Os4Re3Mo (Pmm2)
functional: r2SCAN
crystal density: 20.35 g/cc
cohesion energy: 7.65 eV atom⁻¹
Fermi-level density of states: 0.707 per eV per atom

zircon-type NbBO4
functional: r2SCAN
crystal density: 5.23 g/cc
formation energy with respect to competing phases: -53 meV/atom
cohesion energy: 6.80 eV atom⁻¹
measured: density = 5.27 g/cm³ (zircon type, X-ray density)

TaCuCa2O6 (P2_1/c)
functional: r²SCAN+U
crystal density: 6.11 g/cc
formation energy with respect to competing phases: 56 meV/atom

ZnAu2Na2 (I4/mmm)
functional: PBEsol
crystal density: 6.94 g/cc
formation energy with respect to competing phases: 253 meV/atom
Fermi-level density of states: 0.31 per eV per atom